First-principles data

compound & symmetry & functional & result \\
\hline
Cs2PbBr2Cl4 & I4/mmm & DD-r²SCANH with spin-orbit coupling & calculated electronic band gap 2.79 eV \\
ZrTa5B6C4 & R-3m & DFT-r2SCAN & volume per atom 9.7 Å^3/atom \\